Simulation summary

Task: estimate the r²SCAN+U result for MoO2 (I41/amd).
Answer: D_calc 5.47 g/cm3, energy above the lowest-energy combination of other phases 146 meV/atom and total DOS at the Fermi energy 0.17 per eV per atom
Experimentally, MoO2 (monoclinic, P21/c) has a density of 6.34 g/cm³.

Q: What does r2SCAN give for RbGa4O(OH)3F8 (P1) (no spin)?
A: The D_calc is 3.69 g/cm3.